{"formula": "low-density amorphous InGaZnO4 (5.53 g/cm³)", "case": "O atom (bonded to 4 In; 3.26 Å from the defect) at an O vacancy (charge 0; the missing O was bonded to 4 In; nearest metals In at 2.0 Å, In at 2.1 Å, In at 2.5 Å, In at 2.5 Å and Ga at 3.5 Å)", "xc": "r²SCAN", "remark": "not checked against measurements; a learned potential made the glass; with the core hole its sign may differ", "initial-state O 1s binding-energy shift (relative to its element's mean in the defect-free film) [eV]": -0.46, "initial-state O 1s binding-energy shift (relative to the same atom without the defect) [eV]": -0.41}